DFT results

PET-OMat-S (machine-learned potential) gives Mn4STe3 in No. 160 (remark: not the ground state) a lowest zone-centre optic mode frequency (negative when imaginary) of 20.97 cm-1. r2SCAN gives AlGaSb2O8 in No. 3 (+1% biaxial strain in the (001) plane) an energy relative to the unstrained structure of 2.465 meV/atom and an average in-plane stress (σ_xx + σ_yy)/2 (tensile > 0) of 3.776 GPa.